DFT results

CuNi3Zn4 in I4/mmm, +1.6% biaxial strain in the (001) plane by PET-OMat-S (machine-learned potential) -> strain energy per atom 1.843 meV per atom, average of the two in-plane principal stresses (tension taken as positive) 1.361 GPa